First-principles data

Calculations on v<sub>Al</sub>–C<sub>Al</sub> in corundum (Al<sub>2</sub>O<sub>3</sub>) (charge +1, spin 3/2, about C1 symmetry, nucleus: Al with 6 O at 1.83 to 1.98 Å, 1.87 Å from the atom with the most spin) with DD-PBE0 on HSE06 geometries (remark: a state with opposed spins is lower; the ground state is unsure) yield a ²⁷Al nuclear quadrupole coupling constant (NQCC) of -2.96 MHz and a local spin population from Voronoi analysis of -0.008 electrons.